Simulation summary

orthorhombic Nb2MoO8 (space group Cmm2); PBEsol+U; volume per atom 13.9 Å^3/atom